First-principles data

BaIrAlO6 [P312] by B3LYP => calculated maximum gap around the Fermi energy 1.348 eV, calculated HOMO-LUMO gap 1.348 eV
CaZn [Cmcm], Va_Ca⁰ defect, Zn-rich limit, 24-atom supercell by DFT (PBEsol) => formation energy E_f 1.6 eV
YAg2Si2 [I4/mmm], Ca substituting for Y, 1 in 5 by MS1 => average DOS within approximately ±0.4 eV of the Fermi level 0.222 states/eV per atom
Sr2PdIn2Sn4 [I4/mmm], (101) surface, 11.4 Å film by r2SCAN+D3(BJ)-ATM => work function Φ 3.8 eV